## Ca2Co2BSi [Immm]
DFT (r2SCAN) results
density of states within about 0.2 eV of the Fermi level: 0.473 states/eV per atom